DFT results

According to PBE0-D3(BJ)/SMD//B3LYP-D4 with no outer waters, the aqueous conversion of [Cu(C3H3O4)(H2O)4]⁺ (square pyramidal, doublet, ligand bound by 1 carboxyl O, protonated at carboxyl O) to [Cu(C3H3O4)(H2O)3]⁺ (square pyramidal, doublet, ligand bound by 2 carboxyl O, protonated at carboxyl O) (balanced by liquid water; ligand, in any protonation state: malonate) (remark: not checked against measurements) has a ΔG⦵ at 25 °C of -1.8 kJ mol⁻¹. According to r2SCAN-D4/SMD//B3LYP-D4 with no outer waters, the aqueous conversion of [Ti(CH3O3S)(OH)3(H2O)2] (distorted octahedral, singlet, ligand bound by 1 sulfuryl O) to [Ti(CH3O3S)(OH)3(H2O)] (trigonal bipyramidal, singlet, ligand bound by 1 sulfuryl O) (balanced by liquid water; ligand, in any protonation state: methanesulfonate) (remark: not checked against measurements) has a ΔG⦵ at 25 °C of 14.0 kJ mol⁻¹. At the ωB97M-V/SMD//B3LYP-D4 with no outer waters level, the aqueous conversion of [CoCl(OH)(H2O)4]⁺ (octahedral, singlet) to [CoCl(OH)(H2O)4]⁺ (octahedral, quintet) (remark: not checked against measurements; a closed shell was kept, though an open one is lower; a species may have a lower form) shows a ΔG⦵ at 25 °C of 8.5 kJ mol⁻¹. According to ωB97M-V/SMD//B3LYP-D4 with 12 explicit outer waters and a learned potential's vibrations, the aqueous conversion of [Bi(HO2)2(H2O2)(OH)(H2O)] (square pyramidal, singlet, ligand bound by 2 O and 1 OH, protonated at O ×3 and coordinated O) to [Bi(HO2)2(H2O2)(OH)(H2O)2] (octahedral, singlet, ligand bound by 2 O and 1 OH, protonated at O ×3 and coordinated O) (balanced by liquid water; ligand, in any protonation state: peroxide) (remark: not checked against measurements; unsure by about 10 kJ/mol) has a ΔG⦵ at 25 °C of 9.0 kJ mol⁻¹. At the r2SCAN-D4/SMD//B3LYP-D4 with no outer waters level, the aqueous conversion of [Al(C2H5O7P2)(H2O)4] (octahedral, singlet, ligand bound by 2 phosphoryl O, protonated at alcohol O and phosphoryl O) to [Al(C2H6O7P2)(OH)(H2O)4] (octahedral, singlet, ligand bound by 1 phosphoryl O, protonated at alcohol O and phosphoryl O ×2) (balanced by liquid water; ligand, in any protonation state: 1-hydroxyethane-1,1-diphosphonate) (remark: not checked against measurements) shows a ΔG⦵ at 25 °C of 15.7 kJ mol⁻¹. At the ωB97M-V/SMD//B3LYP-D4 with no outer waters level, the aqueous conversion of [Ga(C2H3O2)2(H2O)4]⁺ (octahedral, singlet, ligand bound by 2 carboxyl O) to [Ga(C2H3O2)2(H2O)3]⁺ (octahedral, singlet, ligand bound by 3 carboxyl O) (balanced by liquid water; ligand, in any protonation state: acetate) (remark: not checked against measurements) shows a ΔG⦵ at 25 °C of 3.2 kJ mol⁻¹. According to LC-ωPBE-D3(BJ)/SMD//B3LYP-D4 with no outer waters, the aqueous conversion of [Cu(C3H6NO3)(H2O)4]⁺ (octahedral, doublet, ligand bound by 1 amine N and 1 carboxyl O, protonated at alcohol O) to [Cu(C3H6NO3)(H2O)2]⁺ (square pyramidal, doublet, ligand bound by 1 alcohol OH, 1 amine N and 1 carboxyl O, protonated at coordinated alcohol O) (balanced by liquid water; ligand, in any protonation state: L-serinate) (remark: not checked against measurements) has a ΔG⦵ at 25 °C of -4.6 kJ mol⁻¹. At the LC-ωPBE-D3(BJ)/SMD//B3LYP-D4 with no outer waters level, the aqueous conversion of [Hf(C3H6NO2)(OH)3(H2O)] (distorted octahedral, singlet, ligand bound by 1 amine N and 1 carboxyl O) to [Hf(C3H7NO2)(OH)4] (trigonal bipyramidal, singlet, ligand bound by 1 carboxyl O, protonated at amine N) (balanced by liquid water; ligand, in any protonation state: β-alaninate) (remark: not checked against measurements) shows a ΔG⦵ at 25 °C of 23.2 kJ mol⁻¹. According to PBE0-D3(BJ)/SMD//B3LYP-D4 with no outer waters, the aqueous conversion of [Ti(NH2O)(OH)3(H2O)] (roughly octahedral, singlet, ligand bound by 1 O on N and 1 amine N) to [Ti(NH2O)(OH)3(H2O)2] (pentagonal bipyramidal, singlet, ligand bound by 1 O on N and 1 amine N) (balanced by liquid water; ligand, in any protonation state: hydroxylamine) (remark: not checked against measurements) has a ΔG⦵ at 25 °C of 23.8 kJ mol⁻¹. At the PBE0-D3(BJ)/SMD//B3LYP-D4 with no outer waters level, the aqueous conversion of [NiCl3(H2O)3] (octahedral, doublet) to [NiCl3(H2O)2] (square pyramidal, quartet) (balanced by liquid water) (remark: not checked against measurements; spin-contaminated) shows a ΔG⦵ at 25 °C of 9.0 kJ mol⁻¹. According to PBE0-D3(BJ)/SMD//B3LYP-D4 with no outer waters, the aqueous conversion of [In(C6H4O2)(OH)(H2O)3] (octahedral, singlet, ligand bound by 2 phenolic O) to [In(C6H4O2)(OH)(H2O)4] (pentagonal bipyramidal, singlet, ligand bound by 2 phenolic O) (balanced by liquid water; ligand, in any protonation state: catecholate) (remark: not checked against measurements) has a ΔG⦵ at 25 °C of 25.9 kJ mol⁻¹. According to PBE0-D3(BJ)/SMD//B3LYP-D4 with no outer waters, the aqueous conversion of [NbO(H2PO4)(OH)2(H2O)2] (distorted octahedral, singlet, ligand bound by 1 phosphoryl O, protonated at phosphoryl O ×2) to [NbO(H2PO4)(OH)2(H2O)] (octahedral, singlet, ligand bound by 2 phosphoryl O, protonated at phosphoryl O ×2) (balanced by liquid water; ligand, in any protonation state: phosphate) (remark: not checked against measurements) has a ΔG⦵ at 25 °C of 13.4 kJ mol⁻¹. According to PBE0-D3(BJ)/SMD//B3LYP-D4 with no outer waters, the aqueous conversion of [VO(C6H7O7)(OH)(H2O)]⁺ (distorted octahedral, singlet, ligand bound by 1 alcohol O and 2 carboxyl O, protonated at carboxyl O ×3) to [VO(C6H6O7)(H2O)2]⁺ (octahedral, singlet, ligand bound by 1 alcohol O and 2 carboxyl O, protonated at carboxyl O ×2) (balanced by liquid water; ligand, in any protonation state: citrate) (remark: not checked against measurements) has a ΔG⦵ at 25 °C of 7.6 kJ mol⁻¹. At the ωB97M-V/SMD//B3LYP-D4 with no outer waters level, the aqueous conversion of [Co(NH3)6]²⁺ (octahedral, quartet) to [Co(NH3)6]²⁺ (octahedral, doublet) (remark: not checked against measurements) shows a ΔG⦵ at 25 °C of 40.9 kJ mol⁻¹. At the PBE0-D3(BJ)/SMD//B3LYP-D4 with no outer waters level, the aqueous conversion of [Hf(HO2)(OH)3(H2O)2] (distorted pentagonal bipyramidal, singlet, ligand bound by 1 O and 1 OH, protonated at coordinated O) to [Hf(HO2)(OH)3(H2O)] (octahedral, singlet, ligand bound by 1 O and 1 OH, protonated at coordinated O) (balanced by liquid water; ligand, in any protonation state: peroxide) (remark: not checked against measurements) shows a ΔG⦵ at 25 °C of -5.4 kJ mol⁻¹. According to LC-ωPBE-D3(BJ)/SMD//B3LYP-D4 with no outer waters, the aqueous conversion of [Fe(C2H3N3)(H2O)5]²⁺ (octahedral, quintet, ligand bound by 1 ring N, protonated at ring N) to [Fe(C2H3N3)(H2O)4]²⁺ (trigonal bipyramidal, quintet, ligand bound by 1 ring N, protonated at ring N) (balanced by liquid water; ligand, in any protonation state: 1,2,4-triazole) (remark: not checked against measurements) has a ΔG⦵ at 25 °C of 18.9 kJ mol⁻¹. According to ωB97M-V/SMD//B3LYP-D4 with 12 explicit outer waters and a learned potential's vibrations, the aqueous conversion of [Co(HPO4)(H2O)5]⁺ (octahedral, singlet, ligand bound by 1 phosphoryl O, protonated at phosphoryl O) to [Co(H2PO4)(OH)(H2O)4]⁺ (octahedral, singlet, ligand bound by 1 phosphoryl O, protonated at phosphoryl O ×2) (balanced by liquid water; ligand, in any protonation state: phosphate) (remark: not checked against measurements; unsure by about 10 kJ/mol) has a ΔG⦵ at 25 °C of 18.0 kJ mol⁻¹. According to ωB97M-V/SMD//B3LYP-D4 with 12 explicit outer waters and a learned potential's vibrations, the aqueous conversion of [MoO2(C2H5O2)(OH)(H2O)] (octahedral, singlet, ligand bound by 1 alcohol O and 1 alcohol OH, protonated at coordinated alcohol O) to [MoO2(C2H6O2)(OH)2] (trigonal bipyramidal, singlet, ligand bound by 1 alcohol OH, protonated at alcohol O and coordinated alcohol O) (balanced by liquid water; ligand, in any protonation state: ethylene glycol) (remark: not checked against measurements; unsure by about 10 kJ/mol) has a ΔG⦵ at 25 °C of 29.0 kJ mol⁻¹. At the r2SCAN-D4/SMD//B3LYP-D4 with no outer waters level, the aqueous conversion of [NiF3(H2O)3] (octahedral, doublet) to [NiF3(H2O)3] (octahedral, quartet) (remark: not checked against measurements) shows a ΔG⦵ at 25 °C of 23.1 kJ mol⁻¹. At the ωB97M-V/SMD//B3LYP-D4 with 12 explicit outer waters and a learned potential's vibrations level, the aqueous conversion of [Ba(HO2)(H2O)8]⁺ (capped square antiprismatic, singlet, ligand bound by 1 O, protonated at O) to [Ba(HO2)(H2O)6]⁺ (dodecahedral, singlet, ligand bound by 1 O and 1 OH, protonated at coordinated O) (balanced by liquid water; ligand, in any protonation state: peroxide) (remark: not checked against measurements; unsure by about 10 kJ/mol) shows a ΔG⦵ at 25 °C of 10.0 kJ mol⁻¹. According to LC-ωPBE-D3(BJ)/SMD//B3LYP-D4 with no outer waters, the aqueous conversion of [Ta(C2H4NO2)(OH)4] (distorted octahedral, singlet, ligand bound by 1 O on N and 1 carbonyl O, protonated at amide N) to [Ta(C2H4NO2)(OH)4(H2O)] (pentagonal bipyramidal, singlet, ligand bound by 1 O on N and 1 carbonyl O, protonated at amide N) (balanced by liquid water; ligand, in any protonation state: acetohydroxamate) (remark: not checked against measurements) has a ΔG⦵ at 25 °C of 28.5 kJ mol⁻¹. At the ωB97M-V/SMD//B3LYP-D4 with no outer waters level, the aqueous conversion of [Ta(SO4)2(OH)(H2O)3] (dodecahedral, singlet, ligand bound by 4 sulfuryl O) to [Ta(SO4)2(OH)(H2O)4] (pentagonal bipyramidal, singlet, ligand bound by 2 sulfuryl O) (balanced by liquid water; ligand, in any protonation state: sulfate) (remark: not checked against measurements) shows a ΔG⦵ at 25 °C of 14.2 kJ mol⁻¹. At the PBE0-D3(BJ)/SMD//B3LYP-D4 with no outer waters level, the aqueous conversion of [Ga(HO2)(OH)(H2O)4]⁺ (octahedral, singlet, ligand bound by 1 O, protonated at O) to [Ga(HO2)(OH)(H2O)3]⁺ (trigonal bipyramidal, singlet, ligand bound by 1 O, protonated at O) (balanced by liquid water; ligand, in any protonation state: peroxide) (remark: not checked against measurements) shows a ΔG⦵ at 25 °C of 7.2 kJ mol⁻¹. According to r2SCAN-D4/SMD//B3LYP-D4 with no outer waters, the aqueous conversion of [Ta(C3H6NO3)(OH)4] (octahedral, singlet, ligand bound by 1 alcohol O and 1 carboxyl O, protonated at amine N) to [Ta(C3H5NO3)(OH)3] (octahedral, singlet, ligand bound by 1 alcohol O, 1 amine N and 1 carboxyl O) (balanced by liquid water; ligand, in any protonation state: L-serinate) (remark: not checked against measurements) has a ΔG⦵ at 25 °C of -4.6 kJ mol⁻¹.